Formula & Symmetry & System & Functional & Remark & Result \\
\hline
(110)-oriented tetragonal CaYPt₂ surface & P4/mmm, #123 & 7.3 Å thick layer & r2SCAN+SOC & doubtful & DOS near EF (about ±0.2 eV) 0.545 states/eV per atom \\
Co4CuGa5 & P4/mmm & - & hybrid DFT (HSE06) & - & calculated E_gap 0.0 eV \\
(001)-oriented tetragonal Mo₅Al₃ surface & I4/mcm, #140 & 8.8 Å thick layer & hybrid DFT (HSE06) & doubtful: it includes the strain energy of another functional's geometry & surface energy γ 2.4 J/m^2 \\
Fe2GaAl & Fm-3m & neutral Fe vacancy, 32-atom cell & DFT (PBEsol) & - & DOS near EF (about ±0.4 eV) 1.069 states/eV per atom; electron spin polarization in an energy window around EF -55.41 %; total spin magnetic moment of the cell 10.49 Bohr magnetons \\
cubic RuPtAgAl & F-43m, #216 & neutral platinum vacancy, vs. pure elements, 32 atoms/cell & PET-OMAD-S (machine-learned potential) & - & formation energy 1.4 eV \\
(100)-oriented orthorhombic Mg₂Zn₃SSe₄ surface & Imm2, #44 & 8.0 Å thick layer & hybrid DFT (HSE06) & - & surface energy γ 0.4 J/m^2 \\
Ta4Pt & I4/m & (100) surface, 3.5 Å film & DFT (r2SCAN) & - & E_vac − EF 3.7 eV \\
(10-10)-oriented trigonal Y₂ZrZn₃ surface & P-3m1, #164 & 12.6 Å thick layer & MGGAC & - & E_vac − EF 3.2 eV \\